## Cd2GeAs4 in Pnma, Cu_Ge defect, substituted fraction x = 1/4
PET-OMat-S (machine-learned potential) results
ΔE_sub: 1.4 eV

## La2Pd4Ga3Al in C222, Pt_Pd defect (site 1 of 3), substituted fraction x = 1/12
r2SCAN results
density of states N(E) averaged over approximately EF ± 0.4 eV: 0.607 states/eV per atom

## La2RhSn4 in Amm2, (110) surface, d_slab = 8.1 Å
r2SCAN results
work function Φ: 3.6 eV

## Y2PdAuAl4 in Amm2, (010) surface, d_slab = 6.5 Å
r2SCAN results
avg. NN distance rNN: 2.681 Å
film thickness (nucleus to nucleus): 4.516 Å
shortest interatomic contact: 2.555 Å

## Sc3C2Sb in P6_3/mmc, Nb_Sc defect (3-fold site), substituted fraction x = 1/18
r2SCAN results
lattice parameter a: 3.368 Å
c: 20.03 Å
average nearest-neighbor distance at the 3-coordinate dopant site: 2.060 Å
relative change in volume per atom: -1.291 %

## SrMg2Zn2 in I4/mmm, (100) surface, d_slab = 6.6 Å
HSE06 results
remark: doubtful: it includes the strain energy of another functional's geometry
surface energy γ: 0.7 J m-2

## In2TeS4 in I4/m, (100) surface, d_slab = 14.5 Å
WC results
electron affinity χ: 4.5 eV

## Y4Zr3O12 in P-1, P_O defect (site 1 of 6), substituted fraction x = 1/24
r2SCAN results
total spin magnetic moment of the cell: 1 Bohr magnetons
largest on-site spin moment: 0.428 Bohr magnetons

## CaLi4As2 in C2/m
PBEsol results
cell volume per atom: 18 Å^3/atom

## CrAl4 in I4/m
r2SCAN results
remark: doubtful: it relaxed to a cell whose proportions differ from the given one's by over 8%
density of states N(E) averaged over approximately EF ± 0.2 eV: 0.449 states/eV per atom
spin polarisation in the vicinity of the Fermi level: -23.42 %
polycrystalline shear modulus in the Voigt-Reuss-Hill approximation: 58.26 GPa
Hill Young's modulus EH: 142.9 GPa
c11: 174.3 GPa
c12: 67.24 GPa

## cubic BaFeO3 in Pm-3m, K substituting for Ba, 1 in 8
HSE06 results
total spin magnetic moment of the cell: 31 Bohr magnetons
largest on-site spin moment: 3.672 Bohr magnetons

## In3Te2SeS in P-1
PBEsol results
density of states N(E) averaged over approximately EF ± 0.4 eV: 0.245 states/eV per atom

## delta-MoN in P6_3mc, Li_Mo defect (site 1 of 2), substituted fraction x = 1/16
PET-OMAD-S (machine-learned potential) results
ΔE_sub: -0.4 eV

## Mn2HfWO8 in Cmmm, (010) surface, d_slab = 7.0 Å
PET-OMat-S (machine-learned potential) results
remark: not the ground state
surface energy γ: 0.2 J m-2

## SrW2O6 in C2/m
PBEsol results
bulk elastic modulus: 110 GPa

## Y3PtPd2In3 in P-62m, (10-10) surface, d_slab = 19.7 Å
GAM results
remark: doubtful: it includes the strain energy of another functional's geometry
surface energy γ: 1.2 J m-2

## PtFeO2 in R-3m, (11-20) surface, 6.9 Å film
WC results
density of states N(E) averaged over approximately EF ± 0.2 eV: 0.883 states/eV per atom
spin polarisation in the vicinity of the Fermi level: -10.32 %
largest on-site spin moment: 3.441 Bohr magnetons

## CsAuCdSe2 in C2/m, neutral V_Au defect, cell size N_atoms = 30
HSE06 results
remark: doubtful
total spin magnetic moment of the cell: 1 Bohr magnetons

## CsMnVCl6 in P312, neutral H_i defect, 27-atom cell, chemical potentials of the pure elements
PET-OMat-S (machine-learned potential) results
E_f: 0.8 eV

## Pb4SnSSe4 in I4/m, (100) surface, d_slab = 9.5 Å
MS-B86bl results
ionization potential (IP): 4.4 eV

## Nb3Ga2C in P4132, (001) surface, 3.5 Å film
PBEsol results
work function Φ: 3.9 eV

## Zr3Ir2NiZnAl2 in Amm2
HSE06 results
calculated energy band gap: 0.0 eV

## Ti4Nb3 in P2_1/m, neutral Ti_Nb defect (site 1 of 3), cell size N_atoms = 28
PBEsol results
density of states N(E) averaged over approximately EF ± 0.4 eV: 1.586 states/eV per atom

## Mg2Ge2S3Te3 in Cm
MACE-MPA-0 (machine-learned potential) results
remark: doubtful: it relaxed to a cell whose proportions differ from the given one's by over 8%
polycrystalline shear modulus in the Voigt-Reuss-Hill approximation: 11.46 GPa
Hill Young's modulus EH: 29.81 GPa
largest normal-mode wavenumber at the simulation cell's Brillouin-zone center: 293.6 1/cm
Poisson's ratio (Voigt–Reuss–Hill average): 0.300
aggregate compressional wave velocity VP: 3.078 km/s
polycrystalline shear wave velocity: 1.644 km/s

## RuPd2NiGe2 in P4_2/nmc, (001) surface, d_slab = 12.7 Å
r2SCAN results
density of states N(E) averaged over approximately EF ± 0.2 eV: 0.845 states/eV per atom

## Hf2TaMoSi2 in Pmc2_1, (110) surface, d_slab = 9.7 Å
vdW-DF-cx results
density of states N(E) averaged over approximately EF ± 0.2 eV: 0.645 states/eV per atom

## Sc5TiAs6 in C2/m, neutral As_i defect, 36-atom cell, chemical potentials of the pure elements
BEEF-vdW results
remark: doubtful: it includes the strain energy of another functional's geometry
E_f: 4.3 eV

## Hf2Rh2Au in P4/mbm, (101) surface, d_slab = 10.3 Å
PBEsol results
work function Φ: 3.8 eV

## MoVSe4 in Pmma
rVV10 results
bulk elastic modulus: 47 GPa

## TiCrN2 in P-3m1, In_Cr defect (site 2 of 2), substituted fraction x = 1/12
HSE06 results
remark: not the ground state
density of states N(E) averaged over approximately EF ± 0.4 eV: 0.179 states/eV per atom
spin polarisation in the vicinity of the Fermi level: -19.99 %
total spin magnetic moment of the cell: 28.92 Bohr magnetons
largest on-site spin moment: 2.679 Bohr magnetons

## LiBi4Nb3O14 in C2/c, neutral V_Bi defect (7-fold site), 44-atom cell, chemical potentials of the pure elements
WC results
remark: doubtful: it includes the strain energy of another functional's geometry
E_f: 5.8 eV

## Ga7P3As4 in R3m, neutral As_Ga defect (site 1 of 7), cell size N_atoms = 42
r2SCAN results
mean outward NN displacement Δr around the defect: 0.141 Å
largest displacement of a host atom: 0.229 Å